[r2SCAN] tetragonal Hf2ZrNi9 in P4/mmm, #123: average partial charge on hafnium by Bader partitioning = 1.62 e, average partial charge on zirconium by Bader partitioning = 1.59 e, average partial charge on nickel by Bader partitioning = -0.54 e